Calculated properties

Calculations on Ir2Au (I4/mmm) with DFT (LDA) yield a volume of 14.8 Å³ per atom.

Calculations on Ag4InSn (Amm2, no. 38) with DFT-HSE06 yield a volume of 19.6 Å³ per atom.

With PET-MAD-S 1.6 (machine-learned potential), we obtain for In4N3Sb (Pmm2) a volume of 19.0 Å³ per atom.

With PET-OMat-S (machine-learned potential), we obtain for ScLiSTe (R-3m, no. 166) a volume of 22.7 Å³ per atom.

Calculations on ZrNbGe2Sb2 (P4mm, no. 99) (-1% equibiaxial strain in (001)) with r²SCAN+D3(BJ) yield a volume of 19.5 Å³ per atom.

With DFT-r2SCAN, we obtain for NiPd2In3 (P-3m1) a volume of 16.7 Å³ per atom.

With PET-OMat-S (machine-learned potential), we obtain for Na2HgBr2I2 (P1, no. 1) a volume of 42.8 Å³ per atom.

Calculations on Y6Ge3Se2S (C2/m) (+1.5% biaxial strain in the (001) plane) with DFT-HSE06 yield a volume of 25.0 Å³ per atom.